reaction Rh(acac)(cod)* + O* → Rh(cod)* + CH3C(O)2CHC(CH3)O* on Rh(111) precovered with 5.1 O per nm², 1.57 nm² cell, acac: acetylacetonate, cod: 1,5-cyclooctadiene by rev-vdW-DF2 (remark: this method missed its lab check on clean surfaces' barriers; the barrier may be far too high, as the path may not begin at the reactant's lowest pose; the barrier may be too low, as DFT didn't follow the whole path; DFT didn't follow the whole path) → barrier height from the separately adsorbed reactants 1.63 eV
conversion of Mo(acac)* and O* into Mo* and CH3C(O)2CHC(CH3)O* on an Mo(111) slab, acac: acetylacetonate by r2SCAN+rVV10//rev-vdW-DF2 (remark: the same calculation in rev-vdW-DF2 missed its lab check; the saddle is only one stage's, and another may be higher; DFT didn't follow the whole path) → barrier height from the separately adsorbed reactants 1.76 eV
the reaction Ru(cymene)(chd)* + O* → Ru(cyclo[CH2CHCHCHCHCH])(cymene)* + OH* on Ru(10-15) precovered with 5.9 O per nm², 1.69 nm² cell, chd: 1,3-cyclohexadiene, cymene: p-cymene by RPBE//rev-vdW-DF2 (remark: the layer rearranges into a higher form than its reference, and a lower one may exist; an adsorbate's ring lies on the surface, and has nearly left its metal; an adsorbed state may be short-lived; it may split as it lands; the barrier may be far too high, as the path may not begin at the reactant's lowest pose; the search may have missed a lower arrangement of the layer) → barrier height from the separately adsorbed reactants 1.75 eV
reaction IrCp(CO)2* + O* → Ir(CO)2* + cyclo[CH(O)CHCHCHCH]* on Ir(111) precovered with 5.0 O per nm², 1.61 nm² cell by RPBE//rev-vdW-DF2 (remark: an adsorbate's ring lies on the surface, and has nearly left its metal; the barrier may be too low, as DFT didn't follow the whole path; DFT didn't follow the whole path) → barrier height from the separately adsorbed reactants 1.09 eV
reaction WF6* + H* → WF5* + HF* on the W(110) surface by r2SCAN+rVV10//rev-vdW-DF2 (remark: the same calculation in rev-vdW-DF2 missed its lab check; an adsorbed state has a lower form, perhaps behind a barrier; only an estimate, as no saddle converged; further bonds break past the saddle) → barrier height from the separately adsorbed reactants 0.83 eV
reaction Mo((CH3)3CN)2(N(CH3)2)2* + H* → Mo((CH3)3CN)2(N(CH3)2)* + HN(CH3)2* on Si-terminated Mo5Si3(110) by rev-vdW-DF2 (remark: this method missed its lab check; the saddle is only one stage's, and another may be higher; DFT didn't follow the whole path) → barrier height from the separately adsorbed reactants 1.49 eV